With HSE, we obtain for Te_{W} in rhombohedral Ba3O9W2 [R-3c, #167] (1 in 4) a calculated widest gap near the Fermi level of 5.141 eV and a calculated gap between filled and empty levels of 5.141 eV. With HSE, we obtain for P_{Se} in a sheet of Se2Te (1 in 24) a calculated widest gap near the Fermi level of 0.758 eV, a calculated gap between filled and empty levels of 0.191 eV, a net spin moment of the cell of 1 μB and a largest spin moment on one atom of 0.116 μB.